crystal; symmetry; system; theory; surface energy [J m⁻²]
cubic MgScCuZn (110); F4̄3m; 4.5 Å thin film; DFT (r2SCAN); 1.3
monoclinic Zr₈N₃O₂ (110); C2/m; 11.0 Å thin film; DFT (r2SCAN); 1.9